Simulation summary

Formula & Case & Theory & Remark & Mixing enthalpy ΔH$_{mix}$ with respect to BiSbSeTe$_{2}$ and BiSbSTe$_{2}$ in the same 2D structure [meV per atom] \\
\hline
Bi$_{3}$SSb$_{3}$Se$_{2}$Te$_{6}$ & 2D sheet & DFT (LDA) & doubtful: the cell and its end members may not have kept one structure & -0.065 \\